First-principles data

| Crystal | Symmetry | Case | Method | Result |
|---|---|---|---|---|
| NbW2 | I4/mmm | under -1.6% of biaxial strain in the (001) plane | PBE | density of states within about 0.4 eV of the Fermi level 0.438 states/eV per atom |
| CrB4 | Immm | - | rSCAN | density of states within about 0.4 eV of the Fermi level 0.120 states/eV per atom |
| MoN | P63/mmc | W substituting for Mo (site 2 of 2), 1 in 16 | LAK | density of states within about 0.4 eV of the Fermi level 0.371 states/eV per atom |
| SbNbSe4 | - | Pb(Sb) defect in a sheet, 25% Pb-doped, at an in-plane biaxial strain of +3% | r2SCAN | density of states within about 0.4 eV of the Fermi level 0.199 states/eV per atom |
| Ti5C2N3 | C2/m | P(C) defect, 1 in every 6 substituted | r2SCAN | density of states within about 0.4 eV of the Fermi level 0.342 states/eV per atom |
| AuGaTe2 | P3m1 | Zn(Ga) defect, 25% Zn doping | PBE | density of states within about 0.4 eV of the Fermi level 0.254 states/eV per atom |
| Ti3NbAl2C2 | P3m1 | neutral Al vacancy (next to 6 Al, 3 Nb and 3 Ti), 32-atom cell | LDA | density of states within about 0.4 eV of the Fermi level 0.492 states/eV per atom |
| BiSb3Te6 | Cm | Bi(Te)^0 defect (next to 2 Sb), calculated in a cell of 30 atoms | PBE+D3(BJ) | density of states within about 0.4 eV of the Fermi level 0.225 states/eV per atom |
| Au2AgPd5In2 | Pm | - | LAK | density of states within about 0.4 eV of the Fermi level 0.384 states/eV per atom |
| Sn2Si2S2Te3Se3 | - | atomically thin sheet | PBEsol | density of states within about 0.4 eV of the Fermi level 0.226 states/eV per atom; energy of mixing from SnSiSSe3 and SnSiSTe3 as such sheets 8.869 meV/atom |
| Mo3B2 | P4/mbm | V(Mo)^0 defect (6-fold site), calculated in a cell of 30 atoms | r²SCAN+D3(BJ) | density of states within about 0.4 eV of the Fermi level 0.461 states/eV per atom |
| Ti3Nb3Al2C4 | P3m1 | - | PBEsol | density of states within about 0.4 eV of the Fermi level 0.354 states/eV per atom |